Computed values

- tetragonal Ce2CdO2Se2 in P42/nmc: r2SCAN total magnetic moment per atom 0.29 Bohr magnetons per atom
- rhombohedral Sr4BiO6 in R-3c: r2SCAN total magnetic moment per atom 0.00 Bohr magnetons per atom
- triclinic Mn2PaNbO8 in P1: r²SCAN+U total magnetic moment per atom 0.00 Bohr magnetons per atom
- LaIr3 in R-3m: r²SCAN0 total magnetic moment per atom 0.00 Bohr magnetons per atom